Within r2SCAN+rVV10, TlBaBiBr6 (P-31c) is found to have a volume per atom of 39.5 Å3/atom.